{"formula": "Mg-substituted polar orthorhombic HfO2 with Mg on 3.12% of cation sites and 1.56% of the O sites vacant to compensate it", "case": "(111)-oriented film at -2% biaxial strain, single Hf31MgO63 special quasirandom structure", "xc": "r²SCAN+rVV10", "average Z*_Born(Mg) [e]": 2.25, "average Z*_Born(Hf) [e]": 5.17, "average Z*_Born(O) [e]": -2.58}